{"compound": "amorphous InGaZnO4 (a-InGaZnO4)", "system": "Ga atom (bonded to 4 O; 3.53 Å from the defect) at an O vacancy holding two H (charge 0; as two H on metals; the missing O was bonded to 2 In and 1 Ga; nearest metals In at 2.0 Å, Ga at 2.0 Å, In at 2.9 Å, Ga at 3.6 Å and Ga at 3.9 Å)", "method": "r2SCAN", "remark": "such values missed their lab check; a learned potential made the glass; includes a lasting rearrangement of the glass; the sign means little, as η is near 1", "quadrupole coupling C_Q of ⁷¹Ga [MHz]": 16.1, "field-gradient asymmetry η": 0.95}